Simulation summary

Within LDA, Si2CGe [P3m1] is found to have a density of states within about 0.4 eV of the Fermi level of 0.213 states/eV per atom.

Within rSCAN, Ta substituting for Hf (next to 6 C) in Hf4C3N [Pm-3m] (1 in 16) is found to have a density of states within about 0.4 eV of the Fermi level of 0.180 states/eV per atom.

Within WC, a 2D slab of TaMoSe₄ (tantalum molybdenum selenide) (remark: doubtful) is found to have a density of states within about 0.4 eV of the Fermi level of 0.518 states/eV per atom.

Within AM05, Al13Os4 [P-1] is found to have a density of states within about 0.4 eV of the Fermi level of 0.255 states/eV per atom.

TiGa₃O₆ (titanium gallium oxide) [R3, no. 146] was studied in PBEsol (remark: doubtful), where its density of states within about 0.4 eV of the Fermi level equals 0.328 states/eV per atom and its spin polarisation near the Fermi level equals 88.76 %.

The point defect N_{B} in Sc₃BIn [R3̄m, no. 166] (1 in 7) was studied in r²SCAN (remark: doubtful), where its density of states within about 0.4 eV of the Fermi level equals 0.593 states/eV per atom.

Within LDA, the point defect Sc_{Hf} (site 2 of 2) in ordered Hf₀.₆Zr₀.₄C [C2/m, no. 12] (1 in 9) is found to have a density of states within about 0.4 eV of the Fermi level of 0.172 states/eV per atom.

Within PBEsol, intermetallic NbCo₂ [Fd3̄m, no. 227] is found to have a density of states within about 0.4 eV of the Fermi level of 1.511 states/eV per atom.

Within PBEsol, the point defect Vac_{Ge} (q = 0) (next to 3 Ge and 1 Sn) in ordered Sn₀.₂₅Ge₀.₇₅ [P6₃mc, no. 186] (32-atom cell) is found to have a density of states within about 0.4 eV of the Fermi level of 0.166 states/eV per atom.

Within LDA, PbSiGe₂ [P4̄m2, no. 115] is found to have a density of states within about 0.4 eV of the Fermi level of 0.124 states/eV per atom.

Within PBE, the point defect As_{P} in filled skutterudite LaFe₄P₁₂ (1 in 24) (remark: doubtful) is found to have a density of states within about 0.4 eV of the Fermi level of 0.308 states/eV per atom.

Within PBEsol, a neutral C-on-N antisite (site 5 of 5) in Zr8C3N5 [P1] (32-atom cell) is found to have a density of states within about 0.4 eV of the Fermi level of 0.263 states/eV per atom.

Within PBEsol, Ti substituting for Zr (next to 6 Hf and 6 Zr) in Hf2Zr3Pb [P-6m2] (16.7% Ti) is found to have a density of states within about 0.4 eV of the Fermi level of 0.944 states/eV per atom.

The point defect Na_{K} in intermetallic KAu₄Sn₂ [I4/mcm, no. 140] (1 in 4) was studied in PBE, where its density of states within about 0.4 eV of the Fermi level equals 0.345 states/eV per atom.

Within r²SCAN, ZrTi2SnTe8 [P2/m] is found to have a density of states within about 0.4 eV of the Fermi level of 0.434 states/eV per atom.

Within r²SCAN, the point defect Br_{S} (site 3 of 3) in NbWS₃Se [P3m1, no. 156] (8.33% Br) is found to have a density of states within about 0.4 eV of the Fermi level of 0.305 states/eV per atom.